Calculated properties

1. monoclinic Sr3Mn4Hg2P6 in C2/m: HSE06 computed smallest direct gap 0.87 eV
2. orthorhombic ZrAlSi in Cmcm: r2SCAN mean atomic volume 17 Å³/atom
3. Li7NBr4 in Immm: r2SCAN+rVV10 crystallographic density D_x 2.89 g/cm3, energy relative to the most stable decomposition products 25 meV per atom, E_coh per atom 3.14 eV per atom
4. orthorhombic NaBaNiGe in Cmcm: r2SCAN solar absorptance of a flat surface 43 %, −ε_1/ε_2 at 633 nm 0.49, optical reflectance for 633 nm light 50 %, T_vis (daylight, 10 nm thick film) 54 %, variation of reflectance R with polarisation at 633 nm 3 points, avg. imaginary dielectric constant from band-to-band transitions (800–2500 nm) 27.3